Calculated properties

CCr3P in Cmcm, No. 63 by PBEsol+DMFT → calculated band gap 0.00 eV
HfO6PtSr2 in Fm-3m, No. 225, pressurized to 2.5 GPa by DD-RSH-CAM → calculated band gap 4.92 eV
Cu2MnNi8 in C2/m, No. 12 by DFT-HSE06 → calculated band gap 0.00 eV
lithium niobate-type GeO3Zn by MS-B86bl → calculated band gap 1.72 eV
CSe2 in R-3c by HSE12 → calculated band gap 3.59 eV
Ag4Si3 in I4mm, No. 107 by DFT-r2SCAN → calculated band gap 0.00 eV
La2Pt4Si3Ta in P-4m2, No. 115 by DFT-HSE06 → calculated band gap 0.00 eV
CaCd3O4 in Cmmm, No. 65 by DFT-HSE06 → calculated band gap 1.55 eV
AgCu5Ni2 in I4/mmm, No. 139 by DFT-PBEsol → calculated band gap 0.00 eV
CN4Si2 in Aea2, No. 41, under biaxial strain of -1.5% in the (010) plane by DFT-r2SCAN → calculated band gap 4.93 eV
As2CdLaLi in P3m1, No. 156, under biaxial strain of +1.5% in the (0001) plane by DSH → calculated band gap 1.30 eV
Ag2Co2CuNi in C2/m, No. 12 by HSEsol → calculated band gap 0.00 eV
Na2TiN2 in P-3m1, on the lattice of Cu2TiN2 by GAM → calculated band gap 0.00 eV
MgIn2SiN4 in I-42m by LAK → calculated band gap 2.07 eV
LaGdNi4Ga2 in P-6m2, at 8 GPa by DFT-HSE06 → calculated band gap 0.00 eV
layered perovskite Ca2Nb2O7 in P2_1, No. 4 by DFT-HSE06 → calculated band gap 4.60 eV; vs experimental value: Ca2Nb2O7 (phase not stated): band gap 4.3 eV (powder)
BaBiNaO6Ti in F-43m, No. 216, in the NaSrTiBiO6 lattice by rMS-RPBEl → calculated band gap 0.93 eV
PbZr2 in I4/mcm, No. 140 by revTPSS → calculated band gap 0.00 eV
F6MoTl in R-3, No. 148 by DFT (LDA) → calculated band gap 0.00 eV
monoclinic HfO2, under biaxial strain of -0.75% in the (001) plane by HSE06@PBE → calculated band gap 5.89 eV; vs experimental value: unstrained HfO2 (monoclinic, P21/c): band gap 6.0 eV (approximate)
MgO2Sn in Imma, No. 74 by HSEsol → calculated band gap 2.38 eV
As5S3SbSe6 in Cm, No. 8, +3% [100] uniaxial strain by DFT (LDA) → calculated band gap 0.41 eV
ordered Mg0.5Zn0.375Cd0.125Se in C2, No. 5 by DFT-r2SCAN → calculated band gap 2.43 eV
Ag3AuY2 in P4mm, No. 99 by DFT-r2SCAN → calculated band gap 0.00 eV